First-principles data

* Al4Cu [R-3m]: PBE V/N 15.4 Å³ per atom
* HfNbC2 [P4/mmm], +4.5% biaxial strain in the (001) plane: PBE (remark: without LO-TO splitting) highest Γ-point phonon frequency 642 1/cm